Simulation summary

a Ge dangling bond (backed by two Ge and one O) with added F near the interface of HfO2 on Ge(001), 0.3 Å into the Ge from interface 2, the lower (001) face of Ge against HfO2 by r2SCAN meta-GGA (remark: one site in one model; the site was built around H, so may be tight; a lower structure may be missing; not checked against measurements) → binding energy (positive if bound) relative to interstitial F 7.1 Å into the Ge (Fermi level at the VBM of Ge) 1.63 eV, binding energy (positive if bound) relative to interstitial F 7.1 Å into the Ge (Fermi level at mid-gap of Ge) 1.37 eV, binding energy (positive if bound) relative to interstitial F 7.1 Å into the Ge (Fermi level at the CBM of Ge) 1.11 eV
[In(C4H4O5)(H2O)3]+ in aqueous media, octahedral, singlet, ligand bound by 1 alcohol OH and 2 carboxyl O, protonated at coordinated alcohol O; ligand, in any protonation state: L-malate by B3LYP-D4/C-PCM with no outer waters → highest harmonic wavenumber 3789 cm-1